DFT results

The (001) face of MoW2Si6 (space group C222, orthorhombic) (film 19.9 angstroms in thickness) was studied in DFT (PBEsol), where its WF equals 4.33 eV.
Within DFT (PBE), a neutral W-on-Nb antisite defect in a sheet of WNbS4 (36-atom simulation cell) is found to have a WF of 5.88 eV.
The (111) face of Ga3Ti (space group Pm-3m, cubic) (film 11.4 angstroms in thickness) was studied in DFT (PBEsol), where its WF equals 4.35 eV.
Within DFT (PBE), the (010) surface of HfZr5N6 (space group C2/m) (9.6 Å film) is found to have a WF of 2.67 eV.
Within r2SCAN meta-GGA, the (010) face of CoTe2 (space group Pnnm, orthorhombic) (film 9.3 angstroms in thickness) is found to have a WF of 4.88 eV.
Sn-site Al in a sheet of Sn2TiSe6 (1/6 substitution) was studied in r2SCAN meta-GGA, where its WF equals 6.15 eV.
Within DFT (PBEsol), a sheet of 1T-PtSe2 (space group P-3m1) (3 layers) is found to have a WF of 4.70 eV.
Within DFT (PBEsol), a film with its surfaces parallel to the (0001) planes of Ni (with a thickness of about 10 Å) is found to have a WF of 5.23 eV.
A film with its surfaces parallel to the (110) planes of Li (t ≈ 11 Å, outermost Li atoms replaced with Sc) was studied in DFT (PBE), where its WF equals 3.10 eV.
Within r2SCAN meta-GGA, the (110) surface of Hf2Pd (space group I4/mmm) (6.9 Å film) is found to have a WF of 3.97 eV.
Within DFT (PBE), the (100) surface of Pt3Se4Te2 (space group C2/m) (6.7 Å film) is found to have a WF of 5.33 eV.
The (110) face of half-Heusler BiPtLu (space group F-43m, cubic) (film 9.4 angstroms in thickness) was studied in DFT (PBE), where its WF equals 3.68 eV.